Calculations on the reaction [C6H5N]H* + InMe3 → [C6H5N]InMe2* + CH4 (InMe3 = trimethylindium) at a full inhibitor layer of aniline (bound by aniline → C6H6N* + ½ H2; 2.6 per nm²) on Mo(110) (clean surface) (1.54 nm² supercell) with optB88-vdW//r2SCAN+rVV10 (remark: not checked against measurements) yield a transition-state energy (relative to the separated reactants) of 0.67 eV, a reaction energy (from the separated reactants to the adsorbed products) of -1.02 eV and a reaction energy (from the separated reactants to the separated products) of -0.80 eV.